Computed values

compound  space group  case  theory  result  experiment
IrTiO4  Cmmm, No. 65  -  rev-vdW-DF2  calculated E_gap 0.00 eV  -
(0 1 0) marcasite-type osmium diphosphide surface  Pnnm, No. 58  14.7 Å film  AM05  conduction band minimum below the vacuum level 4.74 eV  -
(10-10) wurtzite magnesium telluride surface  -  11.9 Å film  r2SCAN+D4  conduction band minimum below the vacuum level 2.96 eV  -
(1 0 0) rutile titanium dioxide surface  -  9.2 Å film  revPBE  calculated min. direct gap 2.374 eV  bulk TiO2 (rutile, P42/mnm): smallest direct gap 3.2 eV